Computed values

When the tin–vacancy pair in diamond (C) (net spin 1 μB at charge +1 and 2 μB at charge 0) is calculated with HSE06 + one-dimensional multiphonon theory (remark: from an extrapolated curve; other routes probably dominate; such values missed their lab check badly, and real capture can be far faster), the σp (direct multiphonon, 300 K, q = 0) is 7.6e-19 cm², the σp (direct multiphonon, 150 K, q = 0) is 1e-18 cm², the σp (direct multiphonon, 450 K, q = 0) is 7.3e-19 cm², the direct multiphonon rate coefficient for hole capture at T = 300 K into the defect with initial charge q = 0 is 1.1e-11 cm³/s and the activation energy of the hole capture cross section near 300 K for charge state 0 is -0.01 eV.
When the complex formed by gold on a lattice site and selenium on a lattice site in diamond cubic Si (space group Fd-3m) (net spin 2 μB at charge +1 and 1 μB at charge 0) is calculated with r2SCAN + one-dimensional multiphonon theory with HSE06 coupling (remark: the spin is unsure; the carrier changes its orbital on the way; from an extrapolated curve; other routes probably dominate; such values missed their lab check badly, and real capture can be far faster), the electron-capture cross section of the +1 charge state at 300 K, direct multiphonon process is 1.5e-18 cm².
We ran HISS + one-dimensional multiphonon theory with HSE06 coupling on tantalum replacing hafnium in ordered Hf0.5Zr0.5O2 (space group Pc) (net spin 2 μB at charge -1 and 1 μB at charge -2) (remark: one charge is never the lowest (negative U); the carrier changes its orbital on the way; from an extrapolated curve; such values missed their lab check badly, and real capture can be far faster) and found that its electron-capture cross section of the -1 charge state at 300 K, direct multiphonon process is 1.6e-24 cm².
When gold replacing gallium in CuAu-type In0.5Ga0.5As (net spin 0 μB at charge 0 and 1 μB at charge -1) is calculated with r2SCAN + one-dimensional multiphonon theory with HSE06 coupling (remark: the spin is unsure; from an extrapolated curve; other routes probably dominate; depends on where the coupling is taken; such values missed their lab check badly, and real capture can be far faster), the σp (direct multiphonon, 300 K, q = -1) is 1.8e-18 cm².